DFT results

We ran r²SCAN on Cu5 K1 Si3 in Cmcm and found that its incompressibility is 92 GPa.
When the Ge2 Ni1 O6(100) surface in Pnma (spin polarization neglected) is calculated with r²SCAN, the E_surf is 1.08 J/m2.
We ran r²SCAN on CeTh7O16 in Fm-3m and found that its electronic contribution to the dielectric constant from r2SCAN is 4.83.
We ran r²SCAN on Mg2AlO2(BO3) in Pbam and found that its computed Eg is 6.25 eV.
When Ca3 Cd1 S4 in Pm-3m is calculated with r²SCAN+rVV10, the volume is 22.1 A^3/atom.
When As1 P1 Ru1 in P212121 is calculated with r²SCAN, the formation energy per atom is -0.55 eV/atom.
We ran G0W0 from r²SCAN on Ca2 Ge1 N4 Si1 in I-4 and found that its computed fundamental band gap from G₀W₀ is 5.44 eV.
When Cu3 Rb1 S2 in P-3m1 is calculated with r²SCAN, the formation energy per atom is -0.61 eV/atom.
When In(SeO4)(OH) in P21/c is calculated with HSE06+D3, the computed Eg is 4.89 eV.
When BaSrTiO4 in P4/nmm is calculated with HSE06, the computed smallest direct band-gap energy Eg,dir is 3.62 eV, the computed fundamental gap including spin–orbit effects is 3.51 eV, the density ρ is 5.57 g/cm^3 and the decomposition energy (negative if stable) is 22 meV per atom.
When YCuF4 in I41/a is calculated with r²SCAN, the total magnetic moment per atom is 0.00 Bohr magnetons per atom.
When the Be1 Te2 Zn1(110) surface in I-42d (slab: large) is calculated with the study of adsorption in HSE06+D4 (starting from r²SCAN's structures), the CO adsorption energy (HSE06+D4) is -0.86 eV.
When the Au2 O4 Pd1(111) surface in Fddd is calculated with r²SCAN, the E_surf is 1.08 J/m2.
When TlO(OH) in Pnma is calculated with r²SCAN+rVV10, the density ρ is 8.50 g/cm^3, the decomposition energy (negative if stable) is 11 meV per atom and the energy of cohesion is 3.53 eV/atom.
When N4 Sc5 in R-3m is calculated with r²SCAN+rVV10, the total magnetic moment per atom is 0.00 Bohr magnetons per atom.
We ran HSE06 on SiB2N3 in P-6 and found that its computed smallest direct band-gap energy Eg,dir is 2.75 eV.